With r2SCAN+rVV10, we obtain for BaLa5Se8 in I-4 (remark: 44% if the elements aren't told apart) a surface area fraction of the dominant form on the equilibrium crystal shape of 17 %.
Calculations on Si3Te4 in R-3m with hybrid DFT (HSE06) yield a calculated energy band gap of 0.0 eV.
With r2SCAN+rVV10, we obtain for the (100) Nd3Au3Bi4 surface in I-43d a specific surface energy of 1.1 J m-2.
With DFT (r2SCAN), we obtain for Sr4V3O10 in I4/mmm an atomic volume of 12 Å³/atom.